BrSSb in Pnma; MS2; ΔEf -0.46 eV/atom
Ge3Ru2 in P-4c2; r2SCAN+D4; ΔEf -0.34 eV/atom